Computed values

Q: What does GGA-PBEsol give for Pt<sub>2</sub>RhAl (space group #123)?
A: The Θ<sub>D</sub> (elastic) is 378.2 K.

Q: What does vdW-DF3-opt2 give for CaMg5P4 (space group P-3m1)?
A: The computed electronic band gap is 1.22 eV.

Q: What does r²SCAN give for tetragonal BaO<sub>2</sub> (+0.75% strain applied along the [001] axis)?
A: The static relative permittivity is 14.1.
Measurements on unstrained BaO2 (C11, I4/mmm) find a static permittivity of 10.7 (at 2 MHz).

Task: estimate the PET-OMat-S (machine-learned potential) result for Pb3P4 (space group P-43m).
Answer: v<sub>L</sub> (polycrystal) 3.002 km/s, speed of sound (shear waves, polycrystal) 1.757 km/s and Θ<sub>D</sub> (elastic) 190.5 K

Q: What does r²SCAN give for monoclinic K2Li4LaAcAs4 (space group C2/m) (ε_biax = +0.5% in the (001) plane)?
A: The average volume per atom is 25.6 Å³ per atom.

Task: estimate the PET-OMAD-S (machine-learned potential) result for Au<sub>2</sub>In<sub>3</sub>Ag (space group #160).
Answer: G<sub>Hill</sub> 7.95 GPa, E<sub>Hill</sub> 23.01 GPa, elastic stiffness constant C<sub>11</sub> 88.69 GPa, elastic stiffness constant C<sub>12</sub> 67.90 GPa, elastic stiffness constant C<sub>13</sub> 64.84 GPa and elastic stiffness constant C<sub>33</sub> 89.08 GPa

Q: What does rSCAN give for ScAgGa (space group #187)?
A: The average volume per atom is 18.4 Å³ per atom.

Q: What does LDA give for ordered ZnS<sub>0.75</sub>Te<sub>0.25</sub> (space group #160) (-4.5% strain applied along the [0001] axis)?
A: The average volume per atom is 20.2 Å³ per atom.

Q: What does HISS+SOC give for ordered Ba<sub>3</sub>Mg<sub>0.5</sub>Zn<sub>0.5</sub>Se<sub>4</sub> (space group #155)?
A: The computed electronic band gap is 2.77 eV.

Q: What does PET-OMat-S (machine-learned potential) give for BaSrZnN<sub>2</sub> (space group #107)?
A: The average volume per atom is 21.5 Å³ per atom.

Q: What does r²SCAN give for Ti3Pt2PdZn2Al (space group Amm2)?
A: The heat of formation is -0.76 eV per atom.

Task: estimate the GGA-PBEsol result for Na<sub>2</sub>HgSiTe<sub>4</sub> (space group #121) (remark: doubtful: the gap is so narrow that the bands may be inverted).
Answer: m<sub>e</sub>* 0.13 m0